- In₃B₂AsSb₄ [R3m]: PET-MAD-S 1.6 (machine-learned potential) formation enthalpy 0.18 eV/atom
- LiYS₂ [P4/mmm]: PET-OMat-S (machine-learned potential) formation enthalpy -1.80 eV/atom
- ScZrSi₂Bi₂ [P4mm]: LDA formation enthalpy -0.47 eV/atom
- Mg2PtO4 [Cmmm]: WC (remark: doubtful: it includes the strain energy of another functional's geometry) formation enthalpy -1.86 eV/atom
- Sc₈Si₅C [I4̄]: LDA (remark: doubtful: it includes the strain energy of another functional's geometry) formation enthalpy -0.65 eV/atom
- Hf₂CS [R3m]: PBEsol formation enthalpy -1.43 eV/atom
- InGaAlAs3 [Cm]: SCAN (remark: doubtful: it includes the strain energy of another functional's geometry) formation enthalpy -0.42 eV/atom
- In₂Ga₃AlP₆ [P4̄m2]: WC formation enthalpy -0.34 eV/atom
- SnGeTe3 [P-31m]: vdW-DF3-opt2 formation enthalpy -0.14 eV/atom
- CaPtGaAl2 [I4mm]: PET-OMat-S (machine-learned potential) formation enthalpy -0.75 eV/atom
- PdAgN₂ [P6₃/mmc]: r2SCAN formation enthalpy 1.00 eV/atom
- AuCu₃Hg₄ [P4/mmm]: WC (remark: doubtful: it includes the strain energy of another functional's geometry) formation enthalpy -0.13 eV/atom
- Ba4Ir2Pt2C3N [Fmmm]: optB86b-vdW (remark: doubtful: it includes the strain energy of another functional's geometry) formation enthalpy -0.31 eV/atom
- MgNi₂Si₂ [I4/mmm]: PBEsol formation enthalpy -0.45 eV/atom
- BaRuSb [P4/nmm]: r2SCAN formation enthalpy -0.56 eV/atom
- Sc₂O₂Te [P3̄m1]: HSE06 formation enthalpy -2.88 eV/atom